{"compound": "Cu(100) with 3.9 F per nm² on its terrace", "system": "etch step *CuF + *F → CuF2(g) (the Cu is an adatom, and takes F from the terrace), 1.01 nm² cell", "method": "r²SCAN+rVV10", "remark": "not checked against measurements; a higher saddle may lie on the way; the open-shell product is less sure", "overall activation barrier including product desorption (maximum energy increase from any state to a subsequent one) [eV]": 3.42}
{"compound": "amorphous In-Zn-O with In:Zn = 1:5", "system": "H atom (neighbours Zn at 1.71 Å (which has 3 O), Zn at 1.82 Å (4 O), Zn at 2.12 Å (4 O); nearest O at 2.51 and 2.62 Å) at interstitial H (charge 0; as H on metal; nearest metals Zn at 1.7 Å, Zn at 1.8 Å, Zn at 2.1 Å, Zn at 3.0 Å and Zn at 3.1 Å)", "method": "r2SCAN meta-GGA", "remark": "a learned potential made the glass; the structure isn't a minimum in HSE06; this form is never the stable one in HSE06", "integrated s spin density within the atom's PAW sphere [electrons]": 0.115}
{"compound": "free-standing (111) slab of polar orthorhombic (Pca21) Hf0.5Zr0.5O2 with 5 cation layers", "system": "P_s along c, interleaved Hf and Zr atomic layers, H⁺(ads) on the negative surface and OH⁻(ads) on the positive, 2 each per 45 Å² cell", "method": "r²SCAN+rVV10", "remark": "not checked against measurements; it may have no barrier to the lower form; sensitive to the arrangement of H; only metastable; the k-mesh can miss a band edge", "E_vac − E_CBM(bulk) at the positive polar face [eV]": 1.21, "electron affinity E_vac − E_C (bulk E_C, surface with negative bound polarization charge) [eV]": 0.93}
{"compound": "4H-SiC", "system": "antisite Si on the C sublattice (Si_C), 4H polytype, charge +1, spin 1/2, on the quasi-cubic site of C, about C1 symmetry, nucleus: Si with 4 Si at 2.16 to 2.22 Å, part of the defect and with the most spin", "method": "HSE06 hybrid DFT", "N↑ − N↓ in the atom's Voronoi cell [electrons]": 0.248, "PAW-sphere s spin population of the atom [electrons]": 0.003, "site-projected net spin of p character (PAW sphere) [electrons]": 0.131, "atomic d spin population ρ_d (PAW sphere) [electrons]": 0.009}
{"compound": "amorphous Ga-Zn-O with Ga:Zn = 1:5", "system": "Zn atom (bonded to 4 O at 1.96 to 2.02 Å), defect-free quenched configuration #2", "method": "LAK on r²SCAN geometries", "remark": "such values missed their lab check; a learned potential made the glass", "⁶⁷Zn quadrupolar coupling constant C_Q [MHz]": -14.4}
{"compound": "Si (Fd-3m) with In on 3.12% of the Si sites (1.5×10²¹ cm⁻³)", "system": "periodic array of neutral dopants, at the undoped r2SCAN lattice, no spin-orbit coupling", "method": "HSE06 on r²SCAN geometries", "remark": "not checked against measurements", "band-unfolding weight on the Fermi surface [%]": 64, "In contribution to the band at the Fermi level [%]": 13, "contribution of the replaced host atom to the band at the Fermi surface before doping [%]": 3.1}
{"compound": "Ge4 Hf3 Ni4", "space_group": "Immm", "system": "r2SCAN-optimized geometry with lattice parameters a < b < c", "method": "LAK + Boltzmann transport with a constant mean free path", "remark": "the same calculation in r2SCAN missed its lab check; so anisotropic that a polycrystal's value can lie far from the mean", "single-band carrier concentration at 295 K from the absolute value of the mean R_H [×10²² cm⁻³]": 0.677, "ratio of Hall mobility to mean free path (in nm) at 295 K [cm²/(V s)]": 2.37}
{"compound": "amorphous indium gallium zinc oxide with an atomic ratio of In:Ga:Zn = 1:3:6", "system": "Zn atom (neighbours O at 1.90, 1.94, 2.02 and 2.04 Å; nearest metal Ga at 2.88 Å; 4.12 Å from the defect) at interstitial H (charge 0; as H on metal; nearest metals Zn at 1.7 Å, In at 2.3 Å, Zn at 2.5 Å, Ga at 2.6 Å and Ga at 3.2 Å)", "method": "r2SCAN meta-GGA", "remark": "a learned potential made the glass; the structure isn't a minimum in HSE06; the isotropic part lacks core polarization; this form is never the stable one in HSE06", "A_iso(⁶⁷Zn) [MHz]": 1.1, "smallest-magnitude principal value of the ⁶⁷Zn hyperfine tensor [MHz]": 0.0, "intermediate-magnitude principal component of the zinc-67 hyperfine interaction [MHz]": -3.5, "largest-magnitude ⁶⁷Zn A-tensor principal component [MHz]": 6.7}
{"compound": "gaseous Mg(SiH3)", "system": "name: (silyl)magnesium", "method": "ωB97M-V//ωB97X-D3(BJ)", "remark": "not checked against measurements", "ionization energy (adiabatic) [eV]": 6.37}
{"compound": "amorphous In-Ga-Zn oxide (In:Ga:Zn = 1:3:2)", "system": "O atom (bonded to 3 Ga and 1 Zn; 3.11 Å from the defect) at an O vacancy holding one H (charge -1; as H on metal; the missing O was bonded to 2 Ga and 1 Zn; nearest metals Zn at 1.9 Å, Ga at 2.0 Å, Ga at 2.7 Å, Ga at 3.2 Å and In at 3.4 Å)", "method": "LAK on r²SCAN geometries", "remark": "such values missed their lab check; a learned potential made the glass; metals trap two of the electrons, and in HSE06 such forms are almost never as stable as charge +1", "electric quadrupole coupling constant C_Q of the O-17 nucleus [MHz]": -0.62}
{"compound": "pristine rhodium (111) substrate", "system": "Si atom (in Cl2Si; bonded to 2 Cl, and to 3 Rh of the surface; one of 2 alike) of reacted Si2Cl6 (split into 2 × Cl2Si (on Rh) and 2 × Cl (on Rh)), surface concentration Γ = 1.01 nm⁻²", "method": "RPBE ΔSCF on r²SCAN+rVV10 geometries", "remark": "not checked against measurements; other products may be lower", "Si 2p3/2 core-level shift relative to Si bonded to 3 Cl and one Si in gas-phase Si2Cl6 after adding the work function of the adsorbate-free surface [eV]": -3.47}
{"compound": "the gas-phase dissociative ionization e⁻ + Ti(NH2)2(NMe2)2 → Ti(NH2)2(NMe2)⁺ + NMe2 + 2 e⁻", "method": "ωB97M-V//ωB97X-D3(BJ)", "remark": "not checked against measurements", "thermochemical threshold at 0 K [eV]": 9.26}
{"compound": "the reaction Pt(acac)2(g) + 3 SiH2Cl2(g) → PtSi(s) + 2 CH3C(O)CHCCH2(g) + 2 SiCl2(g) + H2(g) + 2 HCl(g) + 2 H2O(g)", "system": "acac: acetylacetonate", "method": "ωB97M(2) with measured sublimation enthalpies and rev-vdW-DF2's formation energy of the solid", "remark": "the same calculation in ωB97M-V missed its lab check", "ΔH_r at 298 K [eV]": 5.16}
{"compound": "BaPt", "space_group": "P63/mmc", "method": "RPBE + Boltzmann transport with electron-phonon scattering", "remark": "the same calculation in r2SCAN missed its lab check on Hall coefficients for a constant mean free path", "weak-field ordinary Hall coefficient at 295 K with the magnetic field along the a axis [×10⁻¹⁰ m³/C]": 22.9, "low-field ordinary Hall coefficient R_H at 295 K for B ∥ c [×10⁻¹⁰ m³/C]": 22.2, "low-field ordinary Hall constant at 295 K, averaged over field directions (positive if hole-like) [×10⁻¹⁰ m³/C]": 22.7, "phonon-limited μ_H at 295 K (from directional averages) [cm²/(V s)]": 72}
{"compound": "bare TiN(100)", "system": "WCl5 adsorbed on a full inhibitor layer of acetic acid (bound by AcOH → C2H3O2* + ½ H2; 5.6 per nm²), 1.78 nm² cell", "method": "r²SCAN+rVV10", "remark": "the adsorbed precursor is ionized, so this holds only at about one per cell", "smallest separation between an Cl atom of the molecule and an H atom of an inhibitor [Å]": 2.67, "height of the precursor's W relative to the undisturbed layer's topmost non-H atom [Å]": 2.4, "total Bader charge of the adsorbed molecule [e]": -0.68}
{"compound": "product complex of the gas-phase silylation MoH2Cp2 + SiH4 → MoH2(SiH3)Cp + CpH", "system": "multiplicity: singlet", "method": "PW6B95-D3(BJ)//ωB97X-D3(BJ)", "remark": "not checked against measurements", "H_rel (298 K, separated reactants as zero) [kJ mol⁻¹]": 3.2}
{"compound": "PF3(ads) → PF2(ads) + F(ads) on RhAl(110) with mixed Al/Rh termination", "method": "harmonic transition-state theory on RPBE//rev-vdW-DF2", "log10 k_fwd (s⁻¹) at 200 °C": 2.8, "log10 k_fwd (s⁻¹) at 300 °C": 4.7, "log10 k_fwd (s⁻¹) at 400 °C": 6.0, "log10(k_rev/s⁻¹) at 300 °C, per site at unit coverages": 2.6, "reactive sticking coefficient at 300 °C (log10)": -2.1}
{"compound": "free-standing GaS monolayer with an F adatom", "method": "r²SCAN+rVV10", "lowest-energy charge state for a mid-gap Fermi level [e]": 0.00}
{"compound": "amorphous SiO2 with 4.1 OH per nm²", "system": "reaction [C2H2N3]* + Mo(CO)6 → [C2H2N3]Mo(CO)5* + CO at a full inhibitor layer of 1,2,4-triazole (bound by triazole + OH* → C2H2N3* + H2O; 3.4 per nm²), less one molecule per cell,, 1.45 nm² cell", "method": "HSE06-D3(BJ)//r²SCAN+rVV10", "remark": "not checked against measurements; one patch of a glass that a learned potential made; the slab has a lower form", "reaction energy from the separated reactants to the adsorbed products [eV]": -0.13, "net reaction energy with reactants and products at infinite separation [eV]": 0.21}
{"compound": "gas-phase dissociation Ir(allyl)(CO)⁺ → Ir(CO) + allyl⁺", "method": "ωB97M-V//ωB97X-D3(BJ)", "remark": "not checked against measurements", "ΔE of dissociation at 0 K [eV]": 3.61}
{"compound": "cleavage of the RuBr(CO)3–CO bond in gas-phase RuBr(CO)4", "method": "r²SCAN-D4//ωB97X-D3(BJ)", "remark": "not checked against measurements", "bond dissociation energy (BDE) at 0 K [eV]": 1.32}
{"compound": "pristine ruthenium (0001) substrate", "system": "C atom (in C6H18HfN3; bonded to 3 H and N; C-N 1.44 Å) of the adsorbed product of the step Hf(NMe2)4 → Hf(NMe2)3* + NMe2*, surface concentration Γ = 0.99 nm⁻²", "method": "PBEsol ΔSCF on r²SCAN+rVV10 geometries", "remark": "not checked against measurements; the product may have lower forms; the hole is probably overscreened in this small cell; a charge-transfer final state, so the main line may lie higher", "C 1s core-level shift relative to C bonded to 3 H and N in gas-phase Hf(NMe2)4 (adsorbate-free surface's work function added) [eV]": -0.17}
{"compound": "amorphous Si2N2O terminated with 1.7 NH2, 3.4 OH and 3.4 NH groups per nm²", "system": "etch step (*NH)(*O)SiF2 + H2O(g) → (*NH)SiF2(OH) + *OH (H2O breaking the Si-O back bond; once the site has reacted with 1 HF), at the Si that starts bonded to F at 1.58, F at 1.60, O at 1.62 and N at 1.68 Å, whose 1.62 Å bond breaks, 1.18 nm² cell", "method": "HSE06-D3(BJ)//r²SCAN+rVV10", "remark": "not checked against measurements; one patch of a glass that a learned potential made; one site of one small amorphous model; the surface is metastable, as it has a lower form", "adsorption energy E_ads before reaction (negative = exothermic) [eV]": -0.48, "reaction energy E_rxn of product formation at the best site located, referenced to infinitely separated reactants [eV]": -0.42}
{"compound": "amorphous Si3N4 surface with 4.3 NH2 and 4.3 NH groups per nm²", "system": "surface N atom (bonded to H, N and Si; donating an H bond to N; 1.6 Å below the adsorbate-free surface's top heavy atom) beside reacted F2 (split into 2 × F (on Si)), surface concentration Γ = 0.86 nm⁻²", "method": "r²SCAN+rVV10", "remark": "one small patch, and a learned potential made the glass; the surface is metastable, as it has a lower form; other products may be lower", "d(N–H) [Å]": 1.02, "bond length d(N-N) [Å]": 1.43, "d(N–Si) [Å]": 1.68, "H-bond distance between its own H and the accepting N atom [Å]": 1.98}